Simulation summary

At the r2SCAN+rVV10 level, Cs4Sn2Te7 [C2/c] shows a density of 4.66 g/cm³, an energy above competing phases of 6 meV/atom and a cohesive energy of 2.94 eV/atom. Experimentally, Cs4Sn2Te7 (monoclinic) has a density of 4.64 g/cm³ (calculated from lattice parameters, X-ray).
According to an optimally tuned hybrid with spin-orbit coupling and HSE06's permittivity, tetragonal Cu2BaO2 [I41/amd, tetragonal] (permittivity: HSE06) has a computed band gap of 3.20 eV.
According to derived from displacements and Berry phases for the dielectric response (r2SCAN+U), monoclinic V4Mn5O12 [C2/c, monoclinic] has a lowest polar vibration of 168 cm⁻¹.
At the DFT-HSE06 level, triclinic Nb2Sr6O11 [P1, triclinic] shows a computed least direct gap of 5.14 eV.
According to HSE06+D3, orthorhombic ZnCu2GeSe2S2 [Pmn21, orthorhombic] has a net magnetic moment of 0.00 μB/atom.
At the DFT-r2SCAN level, rhombohedral V4SrS8 [R3m, rhombohedral] shows a volume of 20.0 Å³/atom.
According to DD-RSH-CAM with spin-orbit coupling, wolframite-type TaScO4 has a computed excess of the least direct gap over the band gap by DD-RSH-CAM of 0.00 eV.
According to Eliashberg theory (on r2SCAN's linear response, with PBEsol's spin-orbit correction), Zr4Os2In5 [P2/m] has a coherence length without defects in r2SCAN, with any correction for spin-orbit coupling of 161 nm, a product of λ and the phonons' mean square energy in r2SCAN, with any correction for spin-orbit coupling of 130 meV² and a logarithmic mean energy of the phonons that couple of 12.7 meV.
At the DFT-r2SCAN level, Mg3CdS4 [Pmn21] (temperature: 300) shows a lattice thermal conductivity in its best direction at 300 K by the Boltzmann equation in r2SCAN of 9.70 W/(m K), a mean lattice thermal conductivity with one isotope of each element at 300 K by the Boltzmann equation in r2SCAN of 9.25 W/(m K), a share of the heat-carrying phonons' scattering that is by four-phonon collisions at 300 K by the Boltzmann equation in r2SCAN of 9.8 %, a free path beyond which half of the heat is carried at 300 K by the Boltzmann equation in r2SCAN of 136.1 nm, a lattice thermal conductivity along a at 300 K by the Boltzmann equation in r2SCAN of 9.35 W/(m K) and a lattice thermal conductivity along b at 300 K by the Boltzmann equation in r2SCAN of 7.90 W/(m K).
According to r2SCAN, with independent particles, Zr6Co16Ge7 [Fm-3m] has a film's extinction coefficient k at 193 nm of 1.90 and a film's refractive index n at 193 nm of 1.75.
At the DFT-r2SCAN level, monoclinic TiCr2S4 [C2/m, monoclinic] shows a density of 3.79 g/cm³, an energy above competing phases of 10 meV/atom, a cohesive energy of 4.58 eV/atom and a states at Fermi level of 0.17 per eV per atom.
According to Boltzmann equation in r2SCAN+D4, with Se's mass set to 32.1, triclinic ordered GeSe0.25S0.75 [P-1, triclinic] (temperature: 300, mass of: Se, mass: 32.1) has a mean lattice thermal conductivity at 300 K by the Boltzmann equation in r2SCAN, with one element's mass changed of 4.39 W/(m K), a lattice thermal conductivity in its best direction at 300 K by the Boltzmann equation in r2SCAN, with one element's mass changed of 8.29 W/(m K), a lattice thermal conductivity in its worst direction at 300 K by the Boltzmann equation in r2SCAN, with one element's mass changed of 1.31 W/(m K), a ratio of the best direction's lattice thermal conductivity to the worst's at 300 K by the Boltzmann equation in r2SCAN, with one element's mass changed of 6.32, a mean lattice thermal conductivity with one isotope of each element at 300 K by the Boltzmann equation in r2SCAN, with one element's mass changed of 4.60 W/(m K) and a mean width of the phonons, as a share of their frequency, at 300 K by the Boltzmann equation in r2SCAN, with one element's mass changed of 1.20 %.
According to r2SCAN with independent particles and HSE06's gap, triclinic ordered Sb2Se0.75S2.25 [P-1, triclinic] has a spread of the onset of absorption between polarisations of 0.17 eV, an electronic permittivity by independent particles of 13.79, a limiting solar efficiency of a film 500 nm thick of 27.2 % and an absorption coefficient at 589 nm of 11.07 per μm.
At the phonons alone in r2SCAN, at 300 K level, monoclinic InCdNa3 [P21/m, monoclinic] shows a mean free path of electrons at 300 K in r2SCAN, with any correction for spin-orbit coupling of 9.1 nm and a phonon-limited resistivity at 300 K of 26.80 μΩ cm.
At the anisotropic Eliashberg theory in r2SCAN level, trigonal Ti6ON [P-31c, trigonal] shows a superconducting temperature by anisotropic Eliashberg theory in r2SCAN, with any correction for spin-orbit coupling of 0.0 K.
According to DFT-r2SCAN, orthorhombic Ni2Sc7Te2 [Imm2, orthorhombic] has a density of 4.82 g/cm³, an energy above competing phases of 5 meV/atom, a cohesive energy of 4.51 eV/atom and a states at Fermi level of 0.74 per eV per atom.
According to r2SCAN+U, orthorhombic Fe2Sr3O5 [Immm, orthorhombic] has a shear modulus of 61 GPa and a Young's modulus of 154 GPa.
At the DFT-r2SCAN level, cubic SrB6 [Pm-3m, cubic] shows a density of 3.44 g/cm³, an energy above competing phases of -254 meV/atom, a cohesive energy of 6.09 eV/atom and a states at Fermi level of 0.01 per eV per atom. Experimentally, SrB6 (Pm-3m) has a density of 3.39 g/cm³ (288 K).
According to DFT-PBEsol, the (110) surface plane of tetragonal Bi4Ti4Hf [I4/m, tetragonal] has a surface energy of 0.51 J/m2.
According to DFT-r2SCAN, monoclinic NaMg2Al6VSi6O31B3H3 [Cm, monoclinic] has a density of 3.11 g/cm³, an energy above competing phases of -12 meV/atom and a cohesive energy of 6.14 eV/atom.
According to r2SCAN+rVV10, tiemannite (HgSe) has a net magnetic moment of 0.00 μB/atom.
At the strained cells' stresses (r2SCAN+rVV10) level, CaHgCd2Se4 [I-42m] shows a longitudinal modulus, as AMSET was given it of 60 GPa.
At the DFT-r2SCAN level, monoclinic CuGdS2 [P21/c, monoclinic] (remark: the magnetic order is undecided) shows a largest atomic moment of 6.97 μB, a magnetisation of 0.00 T and a lead of parallel spins over the best other order of -1 meV per magnetic atom.
According to r2SCAN, for the best-conducting or the mean polarisation, trigonal Ga3Fe2Mn4 [P-3m1, trigonal] (remark: above a zero of ε1 at 1.91 eV that is too damped to count) has an energy of the lowest plasmon for the best-conducting or the mean polarisation of 15.70 eV.